Calculations on Ge2Se3 (#166) with HSE (remark: doubtful: it includes the strain energy of another functional's geometry) yield an E_form of -0.15 eV atom⁻¹.
With r²SCAN, we obtain for Ga2Al5As5P2 (#160) an E_form of -0.60 eV atom⁻¹.
Calculations on W2GeC (P63/mmc) with HSE yield an E_form of 0.19 eV atom⁻¹.
With LDA, we obtain for Heusler TiPd2Sn an E_form of -0.65 eV atom⁻¹.